Simulation summary

NaLiPo (space group P4/nmm) by r²SCAN+rVV10 → me* (∥ ab) 0.15 m_0, electron effective mass along c 0.16 m_0
GaSi2Te6 (space group C2/c) by r²SCAN+rVV10 → occupation n_4s per Ga atom 1.2, barycentre of the filled part of the Ga 4s band referenced to the Fermi energy -7.00 eV, occupation n_4p per Ga atom 1.9, occupation n_3p per Si atom 2.5, occupation n_5s per Te atom 1.8, barycentre of the filled part of the Te 5s band referenced to the Fermi energy -10.83 eV
SrPd6Si4 (space group P-6m2) by r2SCAN → worst-axis ρ0λ 27.4 ×10⁻¹⁶ Ω m²
Sr2Pd2Zn3 (space group C2/m) by r2SCAN → elastic constant C11 80.4 GPa, elastic constant C12 34.9 GPa, elastic constant C13 35.5 GPa, elastic constant C22 105 GPa, elastic constant C23 66.0 GPa, elastic constant C33 79.8 GPa